Calculated properties

* Nb4AsP3 (space group Pmm2), -1.5% biaxial strain in the (001) plane: PET-MAD-S 1.6 (machine-learned potential) lowest optical phonon at the zone centre (negative if imaginary) 81.18 cm⁻¹
* Zr2AgAuZn2 (space group P-6m2), at 2.5 GPa: PET-MAD-S 1.6 (machine-learned potential) lowest optical phonon at the zone centre (negative if imaginary) 75.40 cm⁻¹
* Hf3TaO (space group Pm-3m), +1.5% uniaxial strain along [110]: PET-OMat-S (machine-learned potential) volume 17.6 Å³ per atom
* ordered Sc0.25In0.25Al0.5N (space group C2/m): optB88-vdW (remark: doubtful: it includes the strain energy of another functional's geometry) energy of formation -1.29 eV per atom
* CsNa2RhCl6 (space group R-3), at 6 GPa: hybrid DFT (HSE06) calculated band gap 3.65 eV
* TaMo3 (space group P2/m): DFT-LDA volume 15.6 Å³ per atom
* In2GaAl3P6 (space group P-4m2): r2SCAN+SOC volume 22.1 Å³ per atom
* Rb3NbSeTe3 (space group R3m), +2.4% biaxial strain in the (0001) plane: GW (G₀W₀@r2SCAN) calculated band gap 2.74 eV